Computed values

formula	method	shortest adsorbate-to-substrate C–Pt bond distance [Å]	maximum C-H bond length within the adsorbate [Å]	d(C–C) in the adsorbate [Å]
C2H5 adsorbed on Pt(111)	rev-vdW-DF2	2.09	1.11	1.51